r²SCAN run on Hf₂VW (Fm-3m), on the lattice of Nb2VW finished: magnetic moment = 0.70 Bohr magnetons per atom